Simulation summary

When GaAs (F-43m) with Tl on 6.25% of the Ga sites (1.4×10²¹ cm⁻³) (periodic array of neutral dopants, at the undoped r2SCAN lattice, no spin-orbit coupling) is calculated with DFT (r2SCAN) (remark: not checked against measurements), the energy of the conduction valley at L relative to the band edge (undoped host) is 0.411 eV and the change on doping in the energy of the conduction valley at L relative to the band edge is 0.004 eV.
We ran r2SCAN-D4//ωB97X-D3(BJ) on gaseous TePhCl (name: chloro(phenyl)tellurium) (remark: not checked against measurements) and found that its vertical ionization energy is 7.97 eV, its adiabatic ionization energy is 7.69 eV, its vertical electron affinity is 0.88 eV, its adiabatic electron affinity is 1.85 eV and its anion vertical detachment energy is 2.67 eV.
We ran RPBE//rev-vdW-DF2 on the reaction Rh(EtCp)(cod)* + O* → Rh(EtCp)* + cyclo[CH(O)CH2CH2CHCHCH2CH2CH]* on Rh(211) precovered with 7.9 O per nm² (1.78 nm² cell, cod: 1,5-cyclooctadiene) (remark: the barrier may be too high, as the path starts above the reactants' lowest state; the layer rearranges into a higher form than its reference, and a lower one may exist; the clean surface was searched harder than the layer; only an estimate, as no saddle converged; it binds differently on the clean surface; the clean surface's cell may differ in width; the clean surface's value is doubtful) and found that its energy of the transition state less that on the clean surface, both relative to the gas is 1.03 eV.
When Au_Si associated with H near the HfO<sub>2</sub>/SiO<sub>2</sub>/Si<sub>0.75</sub>Ge<sub>0.25</sub>(001) interface, Si<sub>0.75</sub>Ge<sub>0.25</sub> strained to Si (interface 1 (upper (001) face of Si<sub>0.75</sub>Ge<sub>0.25</sub> under SiO<sub>2</sub>), 3.0 Å into Si<sub>0.75</sub>Ge<sub>0.25</sub>) is calculated with hybrid DFT (HSE06) (remark: one site in one model), the net spin moment (charge state -1) is 1 μB and the largest Hirshfeld spin of one atom, on Si (charge state -1) is 0.21 μB.